Calculated properties

Y(MeCp)3 adsorbed on α-cristobalite SiO2(101) with 4.9 single silanols per nm², intact molecule, surface coverage 0.61 nm^-2 / RPBE-D3//r2SCAN+rVV10 (remark: the same calculation in r2SCAN+rVV10 missed its lab check) / binding energy to the surface (negative if bound) -1.17 eV
aniline adsorbed on GaN(0001), with OH on three in four of the top Ga atoms and H2O on the rest, intact molecule, surface coverage 0.95 nm^-2 / ωB97M-V//r2SCAN+rVV10 (remark: not checked against measurements; the slab has an unscreened polarization field; the surface is metastable, as it has a lower form; at best metastable, as a reacted form is lower in r2SCAN+rVV10) / binding energy to the surface (negative if bound) -0.72 eV
Hf(OMe)4 adsorbed on hydroxylated anatase TiO2(001), with 4.7 terminal OH per nm², intact molecule, surface coverage 0.78 nm^-2 / RPBE-D3//r2SCAN+rVV10 (remark: not checked against measurements; the real surface's reconstruction is left out; counts from the monomer, though the vapour can be largely dimers) / binding energy to the surface (negative if bound) -1.55 eV
ZrCp(NMe2)3 adsorbed on amorphous Si3N4 with 4.3 NH2 and 4.3 NH per nm², coverage 0.86 per nm², intact / HSE06-D3//r2SCAN+rVV10 (remark: not checked against measurements; partly dissociated, with a bond stretched by over 18%; one small patch, and a learned potential made the glass; the surface is metastable, as it has a lower form; a bond of the surface opens) / binding energy to the surface (negative if bound) -1.63 eV
H2S adsorbed on amorphous HfO2 with 6.7 OH per nm², coverage 0.84 per nm², intact / rev-vdW-DF2//r2SCAN+rVV10 (remark: not checked against measurements; one small patch, and a learned potential made the glass) / binding energy to the surface (negative if bound) -0.55 eV
Ni(tmeda)Cl2 adsorbed on Ni(111), tmeda: tetramethylethylenediamine / r2SCAN+rVV10//rev-vdW-DF2 (remark: the same calculation in rev-vdW-DF2 missed its lab check; may be bound too weakly, as this method favours another spin; some starts fell apart, so it may be short-lived) / ΔE_ads (negative for stable adsorption) -2.38 eV / formation energy with Ni(s), CH4(g), NH3(g), HCl(g) and H2(g) as reference species 2.69 eV
COS on the bare (001) surface of TiSi2 in the C54 structure, intact molecule, surface coverage 0.64 nm^-2 / r2SCAN+rVV10 (remark: not checked against measurements; partly dissociated, with a bond stretched by over 18%; the thin slab distorts; the surface is metastable, as it has a lower form) / binding energy to the surface (negative if bound) -2.56 eV
atomic O adsorbed on Ge(111), with one Cl on each top Ge atom, coverage 0.80 per nm² / RPBE-D3//r2SCAN+rVV10 (remark: not checked against measurements; a bond of the surface opens) / binding energy to the surface (negative if bound) -3.92 eV / E_ads (vs. ½ O2) -1.03 eV
NH3 on Ru(10-15) / rev-vdW-DF2 (remark: this method missed its lab check) / ΔE_ads (negative for stable adsorption) -1.35 eV
H2O adsorbed on bare Si(111), with adatoms and rest atoms (2×2), intact molecule, surface coverage 0.65 nm^-2 / HSE06-D3//r2SCAN+rVV10 (remark: the same calculation in r2SCAN+rVV10 missed its lab check) / binding energy to the surface (negative if bound) -0.37 eV
SiH4 on C-type (bixbyite) Y2O3(111) after fluorination to 9.3 F per square nanometre, intact molecule, surface coverage 0.52 nm^-2 / rev-vdW-DF2//r2SCAN+rVV10 (remark: not checked against measurements; one of several forms of this termination) / binding energy to the surface (negative if bound) -0.16 eV
Zn(C2H5)2 on Mo(110) / optB88-vdW//rev-vdW-DF2 (remark: the same calculation in rev-vdW-DF2 missed its lab check; some starts fell apart, so it may be short-lived) / ΔE_ads (negative for stable adsorption) -1.71 eV / formation energy relative to Zn(s), CH4(g) and H2(g) 2.00 eV
WI4/t-WSi2(112) (Si-terminated) / r2SCAN+rVV10//rev-vdW-DF2 (remark: the same calculation in rev-vdW-DF2 missed its lab check; the surface itself rearranges; some starts fell apart, so it may be short-lived) / ΔE_ads (negative for stable adsorption) -3.78 eV / formation energy relative to W(s), HI(g) and H2(g) -4.23 eV
RuCpEt(CO)2 adsorbed on bare W(110), intact molecule, surface coverage 0.88 nm^-2 / r2SCAN+rVV10 (remark: this method missed its lab check) / binding energy to the surface (negative if bound) -4.51 eV
CF3COOH adsorption complex on clean Ir(111), intact molecule, surface coverage 0.98 nm^-2 / rev-vdW-DF2 (remark: the same calculation in r2SCAN+rVV10 missed its lab check) / binding energy to the surface (negative if bound) -0.62 eV
HF adsorbed on hydroxylated α-Al2O3(0001), with 15.3 bridging OH per nm², coverage 0.73 per nm², intact / ωB97M-V//r2SCAN+rVV10 (remark: not checked against measurements) / binding energy to the surface (negative if bound) -0.84 eV
HF/rutile SnO2(110), hydroxylated (terminal OH: 4.7 nm⁻², bridging OH: 4.7 nm⁻²), intact molecule, surface coverage 0.78 nm^-2 / ωB97M-V//r2SCAN+rVV10 (remark: not checked against measurements; partly dissociated, with a bond stretched by over 18%; depends on the slab's thickness) / binding energy to the surface (negative if bound) -0.65 eV
Mo(CO)6 adsorption complex on fully NH-terminated TiN(111), the NH sitting in the following N layer positions, intact molecule, surface coverage 1.08 nm^-2 / rev-vdW-DF2 (remark: not checked against measurements; an idealized termination) / binding energy to the surface (negative if bound) -0.37 eV
CO adsorbed at the bare (010) face of α-MoO3, intact molecule, surface coverage 0.77 nm^-2 / r2SCAN+rVV10 (remark: electrons probably enter the slab's conduction band, so it's sensitive to the cell and method; at best metastable, as a reacted form is lower in r2SCAN+rVV10; a bond of the surface opens) / binding energy to the surface (negative if bound) -0.23 eV
AlCl3 adsorbed on bare tetragonal SrTiO3(001) with TiO2 termination, intact molecule, surface coverage 0.83 nm^-2 / HSE06-D3//r2SCAN+rVV10 (remark: not checked against measurements; partly dissociated, with a bond stretched by over 18%; the real surface's reconstruction is left out; counts from the monomer, though the vapour can be largely dimers) / binding energy to the surface (negative if bound) -4.42 eV
adsorbed SiCl2 on Rh(211) with preadsorbed Si at 23.4 atoms/nm², slab cell with a surface area of 1.07 nm² / optB88-vdW//rev-vdW-DF2 (remark: the same calculation in rev-vdW-DF2 missed its lab check on clean surfaces; the surface itself rearranges; the layer rearranges into a lower form than its reference; an adsorbed state may be short-lived; the layer has a lower arrangement that the search missed) / ΔE_ads (negative for stable adsorption) -0.77 eV / shift in adsorption energy vs. the clean surface (positive if weaker) 2.94 eV
Cl2 adsorbed on a free monolayer of MoS2, with one top S in 16 missing, coverage 0.72 per nm², intact / HSE06-D3//r2SCAN+rVV10 (remark: not checked against measurements; at best metastable, as a reacted form is lower in r2SCAN+rVV10) / binding energy to the surface (negative if bound) -0.30 eV
CH4 on fluorinated monoclinic ZrO2(-111) with 18.0 F/nm², intact molecule, surface coverage 0.75 nm^-2 / r2SCAN+rVV10 (remark: not checked against measurements; the surface is metastable, as it has a lower form) / binding energy to the surface (negative if bound) -0.19 eV
AlCl3 adsorbed on AlN(10-10), with one OH on each top Al and one H on each top N, coverage 1.08 per nm², intact / rev-vdW-DF2//r2SCAN+rVV10 (remark: not checked against measurements; counts from the monomer, though the vapour can be largely dimers; the surface is metastable, as it has a lower form; a bond of the surface opens) / binding energy to the surface (negative if bound) -2.06 eV